Calculated properties

[LDA] Pb2CdBr6 (P3m1): electron effective mass = 0.32 m_e
[PBE] Mg6ZnO7 (R-3m): electron effective mass = 0.42 m_e
[PBEsol] GeSi2 (P-3m1) (remark: doubtful: the gap is so narrow that the bands may be inverted): electron effective mass = 0.27 m_e
[r²SCAN] BaPbZr2O6 (Pmm2), +1% biaxial strain in the (001) plane: electron effective mass = 0.74 m_e
[PBEsol] Mg4Ta2Se9 (P-3c1): electron effective mass = 0.26 m_e
[PBE+D3] Ag2Na2Cl3Br (Pmm2): electron effective mass = 0.34 m_e
[LDA] Al2BN3 (P63mc): electron effective mass = 0.51 m_e
[TPSS] LaTiTaO6 (Pna2_1), -2.25% biaxial strain in the (001) plane (remark: doubtful): electron effective mass = 1.83 m_e